First-principles data

At the r²SCAN with HSE06 band edges + a polaron self-interaction correction level, Cu_Mg in ordered Mg₀.₁₂₅Zn₀.₈₇₅Se [F-43m, cubic] (an ordered alloy, in the growth that favours it most, with chemical potentials relative to the elements of -0.15 eV for Cu and -2.69 eV for Mg) (remark: not checked against measurements) shows a formation energy with Fermi level at valence band top (charge 0) of 0.15 eV and a formation energy with Fermi level in mid gap of 0.15 eV.
According to r²SCAN on HSE06 geometries, the Mg_Al-Vac_Al associate in 2H-aluminium nitride (charge -1, spin 3/2, about Cs symmetry, nucleus: Al with 4 N at 1.86 to 1.89 Å, 5.01 Å from the atom with the most spin, mean of 2 alike) has a quadrupole coupling eQVzz/h of ²⁷Al of -2.85 MHz and a net spin on the atom (in its Voronoi cell) of -0.002 electrons.
According to harmonic transition-state theory on optB88-vdW//rev-vdW-DF2, SiFI2(ads) → SiI2(ads) + F(ads) on tetragonal MoSi2(110) (Mo/Si termination) (remark: the same calculation in rev-vdW-DF2 missed its lab check on barriers) has a log10 of the forward rate constant in s⁻¹ (200 °C) of -2.0, a log10 of the forward rate constant in s⁻¹ (300 °C) of 0.6, a log10 of the forward rate constant in s⁻¹ (400 °C) of 2.4 and a log10 of the backward rate constant in s⁻¹ (300 °C, per site at unit coverages) of 6.2.
According to optB88-vdW//rev-vdW-DF2, adsorbed SiH₂CH₃ on the Si-terminated (10-12) surface of NbSi₂ at a preadsorbed Si coverage of 13.7 atoms nm⁻² (1.53 nm² cell) (remark: the same calculation in rev-vdW-DF2 missed its lab check on clean surfaces; the layer has a lower arrangement that the search missed) has a formation energy (against CH4(g), SiH4(g) and H2(g)) of -0.61 eV and a change in adsorption energy from the clean surface (positive if weaker) of 0.03 eV.
At the r²SCAN+rVV10 level, Nb_6/TiO₂(110) (rutile, clean surface) (lowest heaped or upright form) (remark: depends on the slab's thickness) shows a shortest Nb-Nb distance within the cluster of 2.15 Å, a shortest distance to a surface O atom of 2.03 Å, a net Bader charge on the cluster of 3.39 e, a net Hirshfeld spin moment on the cluster of 0.0 μB and an adhesion energy against the free cluster frozen in this shape (positive if bound) of 14.12 eV.
According to DFT-r2SCAN, a Zn atom (bonded to 4 O; 2.41 Å from the defect) at interstitial H (charge -1; as a hydroxyl; nearest metals Zn at 2.4 Å, Zn at 2.4 Å, Zn at 2.5 Å, Zn at 2.6 Å and Zn at 2.6 Å) in amorphous In-Zn oxide (In:Zn = 1:5) (remark: not checked against measurements; a learned potential made the glass; it may ionize in a larger cell; metals trap two of the electrons, and in HSE06 such forms are almost never as stable as charge +1; includes a lasting rearrangement of the glass; without the cell's charged background, about 0.2 eV higher per unit of positive charge; with the core hole its sign may differ) has an initial-state Zn 1s binding-energy shift (relative to its element's mean in the defect-free film) of 0.07 eV and an initial-state Zn 1s binding-energy shift (relative to the same atom without the defect) of 0.18 eV.
According to r²SCAN+rVV10, the ligand transfer F* + In(CH3)3 → CH3* + InF(CH3)2, which hands CH3 to a top Hf atom (originally bonded to 5 F and 3 O) on fluorinated m-HfO₂(-111) with 18.3 F/nm² (1.31 nm² cell) (remark: this method missed its lab check on barriers; a barrierless path may exist; a lower path may exist; a more strongly bound state lies off this path; the starting site has a lower form; the surface is metastable, as it has a lower form) has an overall barrier (largest rise from any state to a later one, desorption included) of 1.99 eV.
According to DFT-PBEsol, the band of the antisymmetric C-H stretch of CH3 bonded to C (4 modes per cell) at the reacting site after the step ZnEt* → Zn* + Et* (earlier: ZnEt2 dissociates at its bond to Et) on bare Ir(111) surface (1.0 nm² cell) (remark: such values missed their lab check in r2SCAN+rVV10; the product may have lower forms) has a harmonic wavenumber (intensity-weighted mean) of 2951 cm-1.
According to r²SCAN+rVV10, a C atom (in C2H6ClSi; bonded to 3 H and Si; one of 2 alike) of reacted SiMe2Cl2 (split into C2H6ClSi (on Ti) and Cl (on Ti)) on bare TiN(100) (coverage 0.86 per nm²) (remark: other products may be lower) has a bond length C-H of 1.09 Å, a bond length C-Si of 1.88 Å and a height above the adsorbate-free surface's top heavy atom of 3.7 Å.
At the r²SCAN ΔSCF on r²SCAN+rVV10 geometries level, a C atom (in C5H13AlO; bonded to H, O and 2 C) of reacted AlMe2(OiPr) (turned into C5H14AlO2 (with OH from the slab, on Si)) on Si₀.₅Ge₀.₅(100) with every Si–Ge dimer saturated by OH (on Si) and H (on Ge), adjacent dimers in a row oppositely oriented (coverage 0.82 per nm²) (remark: not checked against measurements; one random arrangement of the alloy; other products may be lower) shows an initial-state part of the C 1s shift (relative to C bonded to H, O and 2 C in gaseous AlMe2(OiPr)) of 0.82 eV.
At the ωB97X-D3(BJ) level, the gas-phase oxidative-addition TS for IrH(PF₃)₃ + CH₄ → IrH₂(CH₃)(PF₃)₃ (singlet path) shows a magnitude of the imaginary frequency of 936 cm-1 and a total Hirshfeld charge on the first reactant's atoms of -0.03 e.
At the DFT-HSE06 level, the Ga_Si-Liᵢ associate in alpha-quartz silicon(IV) oxide [P3₂21, trigonal] (charge -1, spin 1/2, about C1 symmetry, nucleus: O with 1 Si at 1.58 Å, 1 Li at 1.82 Å and 1 Ga at 2.01 Å, 2.01 Å from the atom with the most spin) (remark: this charge is never the stable one) shows an isotropic ¹⁷O hyperfine coupling a of -31.8 MHz, an axial ¹⁷O hyperfine coupling b (A∥ = a + 2b) of -1.40 MHz, a quadrupole coupling eQVzz/h of ¹⁷O of -4.23 MHz, a field-gradient asymmetry η of 0.24, a net spin on the atom (in its Voronoi cell) of 0.012 electrons and a net s spin on the atom (in its PAW sphere) of 0.003 electrons.
According to rev-vdW-DF2, Al(CH₃CH(CH₂)CH₃)2F on Al-terminated D0_23 ZrAl₃(110) (remark: some starts fell apart, so it may be short-lived) has a Al-F bond length within the adsorbate of 1.89 Å.
At the HSE06 on r²SCAN geometries level, an O atom (bonded to 4 Ga; 3.87 Å from the defect) at an O vacancy (charge +2; the missing O was bonded to 3 Ga; nearest metals Ga at 1.6 Å, Ga at 2.1 Å, Ga at 2.2 Å, Ga at 3.1 Å and Ga at 3.3 Å) in amorphous Ga2O3 (remark: such values missed their lab check; a learned potential made the glass; includes a lasting rearrangement of the glass) shows a quadrupole coupling C_Q of ¹⁷O of 3.89 MHz.
At the r²SCAN ΔSCF on HSE06 geometries level, an O atom (bonded to 2 Si at 1.62 to 1.65 Å with an angle of 132°; 3.1 Å from the defect's centre; 1.5 Å into the amorphous SiO2 from the interface) at a Si dangling bond (backed by two Si and one Ge, a centre of the Pb family) (charge 0; spin moment 1 μB; 0.9 Å into the Si0.75Ge0.25 from the interface) in a stack of SiO₂/strained-Si₀.₇₅Ge₀.₂₅(001) (in-plane lattice constant of Si) (remark: atoms' shifts narrowly missed their lab check; one small model of the interface; the alloy is an ordered stand-in; the mean of any spin-split line) shows a core-level O 1s binding-energy shift (relative to the mean line inside the amorphous SiO2 without the defect) of -0.88 eV.
At the PBEsol ΔSCF on HSE06 geometries level, an N atom (bonded to 4 Ga at 1.93 to 1.97 Å; 3.9 Å from the defect's centre; 1.4 Å into the GaN from the interface at the Ga face (0001) of GaN) at an O vacancy with added 2 F (charge 0; 0.9 Å into the amorphous SiO2 from the interface at the Ga face (0001) of GaN) in a stack of slab of GaN with SiO₂-covered polar faces (remark: atoms' shifts narrowly missed their lab check; one small model of the interface) shows a core-level N 1s binding-energy shift (relative to the mean line inside the GaN without the defect) of -0.13 eV, an initial-state part of the N 1s shift (relative to the mean line inside the GaN without the defect) of -0.23 eV and a final-state (screening) part of the N 1s shift (relative to the mean line inside the GaN without the defect) of 0.10 eV.
According to transition-state theory on RPBE with r²SCAN+rVV10's prefactor, an isolated Ag adatom on Mo(110) under 1.5% biaxial tensile strain (remark: not checked against measurements) has a rate per path of hopping in the easiest direction (25 °C) of 2.8e+09 s⁻¹, a rate per path of hopping in the easiest direction (100 °C) of 8.4e+09 s⁻¹ and a rate per path of hopping in the easiest direction (250 °C) of 2.9e+10 s⁻¹.
According to DFT-HSE06, Ag on Al's site in α-Al2O3 [R-3c] (charge +1, spin 1/2, about C1 symmetry, nucleus: O with 3 Al at 1.86 to 1.99 Å and 1 Ag at 1.96 Å, 1.96 Å from the atom with the most spin) has a net p spin on the atom (in its PAW sphere) of 0.020 electrons.
At the LAK on r²SCAN geometries level, a Zn atom (bonded to 4 O at 1.94 to 2.03 Å) in amorphous mixed oxide of indium, gallium and zinc in the atomic proportions 1:4:1 (defect-free, quenched sample 6) (remark: such values missed their lab check; a learned potential made the glass) shows a quadrupole coupling C_Q of ⁶⁷Zn of -18.8 MHz.
According to HSE06 on r²SCAN+rVV10 geometries, In+Lu co-substituted rocksalt AlN (cation-site fractions: 8.33% In, 8.33% Lu) (stress-free, one quasi-random Al40In4Lu4N48 cell) (remark: the same calculation in r2SCAN+rVV10 missed its lab check) has an energy relative to the wurtzite phase of 389.1 meV per formula unit.
According to B3LYP-D4/C-PCM with no outer waters, [TiCl(OH)(H₂O)₄]⁺ dissolved in water (octahedral, doublet) has a highest harmonic wavenumber of 3823 cm-1.
According to LC-ωPBE-D3(BJ)/SMD//B3LYP-D4 with no outer waters, the complexation reaction [Zr(OH)₄(H₂O)₂] + C₈H₆O₄ ⇌ [Zr(C₈H₄O₄)(OH)₂(H₂O)₃] + H₂O in aqueous medium (ligand, in any protonation state: phthalate) (remark: not checked against measurements, and ωB97M-V/SMD's mean absolute error on binding constants is 9.3 log units) has a log10 of the equilibrium constant at 25 °C of 7.6.
At the HSE06 on r²SCAN geometries level, an O atom (bonded to 1 In and 2 Ga; 2.88 Å from the defect) at interstitial H (charge -1; as a hydroxyl; nearest metals Ga at 2.3 Å, In at 2.6 Å, In at 2.7 Å, Ga at 2.7 Å and Ga at 2.7 Å) in amorphous In-Ga oxide (In:Ga = 1:1) (remark: such values missed their lab check; a learned potential made the glass; metals trap two of the electrons, and in HSE06 such forms are almost never as stable as charge +1; includes a lasting rearrangement of the glass) shows a quadrupole coupling C_Q of ¹⁷O of 6.23 MHz.
At the RPBE//r²SCAN+rVV10 level, the reaction 1/2 Cl2(g) → Cl(surface) on initially bare GaAs(110), after adsorbing 11.8 Cl per nm² (1.35 nm² cell) (remark: r2SCAN+rVV10 missed its lab check on metals; a rebuilt layer, which a real surface needn't reach) shows a mean reaction energy (from 8.9 per nm² up to this coverage) of -0.87 eV.
At the DFT-HSE06 level, N_O defect near the interface between amorphous Al₂O₃ and the amorphous InGaZn₄O₇ beneath it (0.0 Å into the amorphous Al2O3 from interface 1, at a site bonded to 2 Al + 2 Zn) (remark: one site in one model; this method missed its lab check) shows an isotropic N-14 hyperfine coupling of the atom with the most spin (charge state +2) of 37.3 MHz.
At the B3LYP-D4/C-PCM level, the wet-etch step in which aqueous OH⁻ breaks the Hf-O bond of the HfO₂ cluster model HfF₃-OHf(OH)₃ (3 further explicit waters, etchant at 1 mol/L, hydrolysis) (remark: this method missed its lab check; the metal has fewer neighbors than in many solids, so may react far more easily than its film; the metal may hold too few waters; ωB97M-V's barriers on metals are below measured ones; forms with a further bridge, which can be much lower, were left out) shows a Gibbs energy rise at 25 °C (between the two points that set ωB97M-V's barrier) of 61.9 kJ/mol.
At the HSE06 ΔSCF on r²SCAN geometries level, Al on Si's site next to F on C's site in 4H-SiC [P63mc] (4H polytype, charge 0, on the C site with 4 Si at 1.89 Å and the Si site with 4 C at 1.89 to 1.90 Å, atom: F with 1 Si at 1.70 Å and 1 Al at 1.85 Å, part of the defect) (remark: such values missed their lab check, which had only other elements) shows a core-level F 1s binding-energy shift (relative to F on C's site at charge +1) of -0.53 eV.
According to DFT-HSE06, Pb_Ge in alpha-germanium(II) selenide [Pnma, orthorhombic] (with the pure elements as reservoirs) (remark: not checked against measurements) has a formation energy with Fermi level in mid gap of -0.58 eV, a most stable charge with Fermi level in mid gap of 0.00 e and a formation energy with Fermi level at valence band top (charge 0) of -0.58 eV.
At the optB88-vdW on rev-vdW-DF2 geometries level, an ordered monolayer of the sulfonic acid C18H38O3S (R-SO3H → RSO3* + H*, R = octadecyl, H* on a surface anion) on bare MgO(100) surface (3.79 molecules per nm², 1 per cell) (remark: this kind of calculation missed its lab check; such changes were mostly too negative) shows a change in work function on coating (the step in the vacuum level, with no band bending) of 0.85 eV.
At the HISS level, Si_Hf defect near the interface between amorphous HfO₂ and the amorphous In₃GaZn₂O₈ beneath it (2.5 Å into the amorphous HfO2 from interface 1, at a site bonded to 8 O) (remark: one site in one model; involves a charge at which the stack's own anions bond to each other; not converged with the cell's size; the same calculation in HSE06 missed its lab check) shows a transition level above valence band of amorphous In3GaZn2O8 (+4/+2) of 0.68 eV and a transition level above valence band of amorphous In3GaZn2O8 (+2/0) of 1.52 eV.
At the r²SCAN+rVV10 level, the band of the skeletal bend at N bonded to two C and two Ru (the higher in wavenumber of 2 such; one mode per cell) at the reacting site after the step SiMe3(NMe2) → SiMe3* + NMe2* on Ru(0001), with a quarter layer of O in hcp hollows (2×2) (1.0 nm² cell) (remark: such values missed their lab check in r2SCAN+rVV10; the product may have lower forms) shows a harmonic wavenumber of 543 cm-1 and a harmonic wavenumber with D in place of H of 459 cm-1.
According to r²SCAN+rVV10 with HSE06 band edges, Cu_Mo in 2H-molybdenum(IV) selenide [P6₃/mmc, hexagonal] (remark: this method missed its lab check on levels) has a zero phonon line (electron capture at charge 0) of 0.86 eV, a relaxation energy (electron capture at charge 0) of 0.04 eV and an emission width at 300 K (electron capture at charge 0) of 0.11 eV.